First-principles data

Formula	System	Method	Remark	Result
Ge:Be (Fd-3m, [Be] = 6.8×10²⁰ cm⁻³, 1.56% of Ge sites)	periodic array of neutral dopants, at the undoped r2SCAN lattice, no spin-orbit coupling, conduction band edge taken at L	TASK on r²SCAN geometries	not checked against measurements	undoped-host Γ-valley offset E_Γ − E_c -0.077 eV; Γ-valley energy relative to the conduction band edge (doped minus undoped) 0.065 eV; CBM-referenced energy of the pristine host's conduction valley at 0.81 of the Γ→X path 0.439 eV; Δ(E_valley − E_c), doped minus undoped, for the CB valley at 0.81 of Γ→X -0.025 eV
P-4m2 phase of GaAlAs2 in which carbon substitutes for 6.25% of the arsenic atoms (1.4×10²¹ dopants per cm³)	ordered alloy, periodic array of neutral dopants, at the undoped r2SCAN lattice, no spin-orbit coupling	LAK on r²SCAN geometries	not checked against measurements	undoped-host Γ-valley offset E_Γ − E_c 0.142 eV; Γ-valley energy relative to the conduction band edge (doped minus undoped) -0.113 eV; energy of the conduction-band valley on the Γ→M line at 0.94 of its length relative to the CB minimum, undoped host 0.247 eV; change on doping in the energy of the conduction valley at 0.94 of the way from Γ to M relative to the band edge 0.059 eV